Computed values

formula, case, theory, zero-point energy EZP [eV], lowest harmonic vibrational wavenumber [cm-1], highest ν_harm [cm-1]
gaseous MgH(vinyl), name: hydrido(vinyl)magnesium, ωB97X-D3(BJ), 1.255, 147, 3157